DFT results

Within HSE06 on r2SCAN+rVV10 geometries, the (010) 180° domain wall in orthorhombic Pca21 ZrO2 (with the tetragonal pattern reversed and the polar layers in register, which is locally Pbca, at +1% biaxial strain across the polar axis) (remark: not checked against measurements) is found to have a σDW of 21.8 mJ/m².
Within r2SCAN+rVV10, the (010) 180° domain wall in orthorhombic Pca21 Zr0.875Ce0.125O2 (with the tetragonal pattern kept and the polar layers in register, one random arrangement of 216 sites) (remark: not checked against measurements; the walls aren't all flat) is found to have a σDW of 183 mJ/m².